DFT results

HSE06 hybrid DFT predicts that Sr6IrO (P-31m, #162) (uniaxial strain ∥ [0001]: +0.8%) has an atomic volume of 40.6 Å³/atom.